Calculated properties

According to DFT (PBEsol), BaSr2Fe2O6 (space group I4/mmm) (remark: not the ground state) has a net magnetic moment of 0.76 μB/atom.

According to PET-OMAD-S (machine-learned potential), tetragonal Zr6Ru2LiZn3 (space group I4mm, #107) has a bulk modulus of 116 GPa.

At the optB88-vdW level, the (0 0 1) surface of monoclinic La5Ir2 (space group C2/c, #15) (d_slab = 7.3 Å) shows a work function of 2.27 eV.

At the DFT (PBEsol) level, HfNb2B4 (space group Immm) shows a volume of 10.6 Å³/atom.

According to hybrid DFT (HSE06), the (11-20) surface of CoPdNi4 (space group P3m1) (7.6 Å film) has a theoretical band gap of 0.00 eV.

According to SG4, a Ru-on-Nb substitution (RuNb) in A15 Nb3Si (space group Pm-3n, #223) (1 of 24 replaced) (remark: doubtful: it includes the strain energy of another functional's geometry) has a substitution energy of -0.78 eV.

At the DFT (PBEsol) level, the (10-11) surface of Mn3Fe2Co2 (space group R-3m) (10.5 Å film) (remark: doubtful) shows a work function of 4.53 eV.

According to DFT (PBEsol), tetragonal Hg2SSe (space group I-42d, #122) (remark: without LO-TO splitting) has a highest zone-center phonon frequency of 263 cm-1.